First-principles data

the aqueous cleavage of the Si-Si bond of Si(OH)-Si at a corner of a ten-atom cage cut from silicon and capped with H, as on a (111) face (a cluster model of silicon) by HF, 3 further explicit waters, etchant at 1 mol/L, associative path / ωB97M-V/C-PCM//B3LYP-D4 (remark: this method missed its lab check; rough, as its top isn't a saddle) / overall free-energy barrier ΔG‡ (25 °C, largest climb from the reactants or any earlier minimum) 98.1 kJ/mol / common logarithm of the transition-state theory (TST) rate per bond per second in 1 molar etchant at 25 °C -4.4
SrTiO3 (perovskite, 8 f.u.) with 1 La-for-Sr and 1 Li-for-Sr substitutions, lowest arrangement found, stress-free, space group Amm2, pseudocubic axes a ≤ b ≤ c / PBEsol on r2SCAN+rVV10 geometries (remark: not checked against measurements) / mean Born dynamical charge of strontium in the a direction 2.49 e / average Sr Born charge Z* parallel to b 2.57 e / average Born effective charge of Sr along the c axis 2.57 e / mean Born dynamical charge of lithium in the a direction 1.28 e / average Li Born charge Z* parallel to b 1.20 e / average Born effective charge of Li along the c axis 1.20 e
gallium(III) arsenide (F-43m, no. 216), coherent (111) twin boundary, rotational twin / PBEsol on r2SCAN geometries / −eΔφ across the fault, going toward the cation face (φ = electrostatic potential) -0.002 eV
Lu-Ni-In compound Lu2Ni2In (Cmmm, no. 65), r2SCAN-optimized geometry with lattice parameters c < a < b / LAK / areal ballistic conductance for transport normal to the (001) plane 0.557 ×10¹⁵ S/m² / areal ballistic conductance for transport normal to the (100) plane 0.638 ×10¹⁵ S/m² / areal ballistic conductance for transport normal to the (010) plane 0.312 ×10¹⁵ S/m² / areal ballistic conductance for transport normal to the (110) plane 0.629 ×10¹⁵ S/m² / areal ballistic conductance for transport normal to the (101) plane 0.693 ×10¹⁵ S/m² / areal ballistic conductance for transport normal to the (011) plane 0.560 ×10¹⁵ S/m²
sapphire (aluminium oxide), interstitial carbon atom, M_tot = 0 μ_B at q = +4, M_tot = 1 μ_B at q = +3, metastable state at q = +3 / DD-r2SCAN (remark: the same atoms are lower as another defect; an unsure charge correction) / (+4/+3) defect level above the top of the valence band 6.98 eV / (+4/+3) defect level below the bottom of the conduction band 3.17 eV
gas-phase dissociative electron attachment e⁻ + GaCl2(NEt2) → GaCl2⁻ + NEt2 / PBE0-D3(BJ)//ωB97X-D3(BJ) (remark: not checked against measurements) / thermodynamic threshold (T = 0 K) 0.00 eV
WOCl(ads) → WO(ads) + Cl(ads) on the W(110) surface / harmonic transition-state theory on r2SCAN+rVV10//rev-vdW-DF2 (remark: the same calculation in rev-vdW-DF2 missed its lab check on barriers) / log10(kf/s⁻¹) at 200 °C 4.4 / log10(kf/s⁻¹) at 300 °C 5.9 / log10(kf/s⁻¹) at 400 °C 6.9 / log10 kb (s⁻¹ per site, unit coverages) at 300 °C 10.9
Pca2₁ ZrO2 with 6.25% Al on cation sites, compensated by vacancies on 1.56% of O sites, 0% biaxial strain relative to the polar phase's (111) plane, lowest-energy orientation for this phase, one Zr30Al2O63 SQS cell / r2SCAN+rVV10 / ECN of Al 4.9 / average bond length lav of Al 1.891 Å / ECN of Zr 6.5 / average bond length lav of Zr 2.136 Å / ECN of O 3.2 / average bond length lav of O 2.117 Å